Crystal; Symmetry; Functional; Remark; Enthalpy of formation [eV/atom]
VAlC2; P3m1, no. 156; DFT-PBEsol; doubtful; 0.20